First-principles data

- metal-insulator-metal structure with Ru(0001) electrodes and an amorphous Al<sub>2</sub>O<sub>3</sub> dielectric, mean line of the regular Ru atoms inside the electrode in a stack: PBEsol on r²SCAN geometries (remark: one small model of the interface; the stack has a lower, rebuilt form) standard deviation over atoms of the initial-state Ru 3d shift 0.01 eV